First-principles data

We ran RPBE on lattice diffusion of Co in Ru (remark: the same calculation in r2SCAN missed its lab check) and found that its relative energy of substitutional Co, referenced to the most stable Co state there is 0.00 eV and its energy of the Co–vacancy pair on the Ru lattice sites above the Co ground-state configuration there is 2.64 eV.